Computed values

Formula & System & Theory & Remark & O 1s XPS peak shift toward higher binding energy from the average position inside the amorphous Al$_2$O$_3$ before the defect is introduced [eV] \\
\hline
Al2O3 on Si(001) & O atom (bonded to 3 Al at 1.76 to 1.84 Å; 4.5 Å from the defect's centre; 2.4 Å into the amorphous Al2O3 from the interface) at an O vacancy (charge +2; 4.3 Å into the amorphous Al2O3 from the interface) in a stack & HSE06 ΔSCF & atoms' shifts narrowly missed their lab check; one small model of the interface; includes a wider rearrangement of the stack; an unsure alignment & 0.59 \\